At the HSEsol level, ThNa2S3 [Immm] shows a ΔHf of -1.81 eV/atom. At the DFT (PBE) level, Pt4Ir2Zr2B [I4/mmm] shows a density ρ of 16.14 g/cm^3, an E_coh of 6.96 eV/atom and a total DOS at the Fermi energy of 0.47 per eV per atom. At the PBE0 level, CuMn2Ge2O6(OH)4 [P21/c] shows a maximum magnetic moment on an individual atom of 3.29 μ_B, a saturation magnetic polarisation Js of 0.00 T and an energy gain of the FM state over the most stable alternative spin configuration of -9 meV per magnetic atom. At the r2SCAN+rVV10 level, Cs2NaTiBr6 [Fm-3m] shows a cell volume per atom of 32.2 Å^3/atom. According to r2SCAN+rVV10, NaLuSi2O8H4 [P21] has a density ρ of 4.36 g/cm^3 and an E_coh of 5.35 eV/atom. According to r2SCAN+U, NbVO4 [Cmmm] has a density ρ of 5.18 g/cm^3 and an energy above the convex hull of competing phases of 35 meV/atom. At the DFT (r2SCAN) level, CoCsS2 [Cmcm] shows a maximum magnetic moment on an individual atom of 2.16 μ_B, a saturation magnetic polarisation Js of 0.00 T and an energy gain of the FM state over the most stable alternative spin configuration of -338 meV per magnetic atom. According to DFT (r2SCAN), Al3Rh [P63/mmc] has a cell volume per atom of 15.2 Å^3/atom. According to DFT (r2SCAN), NpAcO4 [P21/c] has a cell volume per atom of 15.7 Å^3/atom. According to r2SCAN+rVV10 with independent particles and r2SCAN+rVV10's gap, where absorption reaches 1 per μm, PbCO3 [R3m] (gap: own, wavelength: 589, thickness: 500) (remark: by direct transitions alone, 0.16 eV above the indirect gap) has a photon energy at α = 1 × 10⁴ cm⁻¹ of 4.04 eV. According to r2SCAN+rVV10, SbSiTe3 [R-3] has a ΔHf of -0.14 eV/atom. According to DFT (r2SCAN), TiAl3-type Ni3Ta has a density ρ of 12.35 g/cm^3, an E_coh of 5.82 eV/atom and a total DOS at the Fermi energy of 0.36 per eV per atom.